DFT results

A Sn-on-Al substitution (SnAl) (next to 1 Al, 10 Fe and 3 Ga) in Al$_{4}$GaFe$_{7}$ (space group P$\bar{3}$m1) (1 in 12) was studied in DFT-PBEsol, where its electronic DOS in a window of about ±0.4 eV centered on the Fermi energy equals 0.815 states/eV per atom, its spin polarisation of the electronic states near the Fermi level equals -31.39 %, its net spin magnetization integrated over the cell equals 38.36 μB and its largest local magnetic moment (spin contribution) equals 2.216 μB. A neutral O vacancy (site 2 of 3) in CaMg3O4 (space group Pmmm) (32-atom cell) was studied in DSH, where its calculated max. energy gap near E$_{F}$ equals 4.734 eV and its calculated E$_{LUMO}$ − E$_{HOMO}$ equals 4.734 eV. A F-on-O substitution (FO) (5-fold site) in Ta$_{2}$SrLi$_{2}$O$_{7}$ (space group I4/mmm) (1 in 14) was studied in DFT-r2SCAN, where its length of lattice vector a equals 3.969 Å, its cell length c equals 17.88 Å, its avg. dopant–NN distance (5 neighbors) equals 2.099 Å and its ΔV$_{atom}$/V$_{atom}$ equals -0.582 %. Within DFT-PBEsol, a Ba-on-La substitution (BaLa) (13-fold site) in YLa$_{4}$Mg$_{3}$ (space group P4/mmm) (1 in 16) is found to have an electronic DOS in a window of about ±0.4 eV centered on the Fermi energy of 1.189 states/eV per atom. Within rVV10, P$_{2}$S$_{3}$ (space group Pmn2$_{1}$) is found to have a calculated direct gap E$_{g}$,dir of 2.220 eV. The (100) surface of Y4SiSe3 (space group I4/mmm) (11.4 Å film) was studied in MACE-MPA-0 (machine-learned potential), where its surface formation energy equals 0.62 J/m2. Within r2SCAN+rVV10, a Co-on-Cu substitution (CoCu) in Cu$_{2}$YCa$_{2}$ (space group P4/mbm) (1 in 12) (remark: doubtful) is found to have a substitution energy of 1.05 eV. Ru$_{3}$NiSr$_{2}$Ge$_{4}$ (space group C222) was studied in DFT-PBEsol (remark: doubtful: it relaxed to a cell whose proportions differ from the given one's by over 8%), where its bulk modulus B equals 92 GPa. A Ta-on-Sr substitution (TaSr) (site 1 of 2) in Sr$_{3}$SbO$_{6}$ (space group R$\bar{3}$) (1 in 12) was studied in r2SCAN+D3(BJ)-ATM+SOC, where its electronic DOS in a window of about ±0.4 eV centered on the Fermi energy equals 0.426 states/eV per atom. Pt$_{2}$Rh$_{2}$Ti$_{3}$ (space group C2/m) was studied in r2SCAN+SOC, where its electronic DOS in a window of about ±0.2 eV centered on the Fermi energy equals 0.698 states/eV per atom. Within DFT-HSE06, a neutral Se antisite on the Te site (SeTe) in LaSrTeSe (space group R3m) (28-atom cell) is found to have an electronic DOS in a window of about ±0.4 eV centered on the Fermi energy of 0.371 states/eV per atom. A neutral Co vacancy defect (VCo) (site 3 of 3) in AlCo$_{6}$Ge (space group P4/mmm) (32-atom cell, from the pure elements) was studied in DFT-r2SCAN (remark: doubtful: it includes the strain energy of another functional's geometry), where its energy of formation equals 0.90 eV.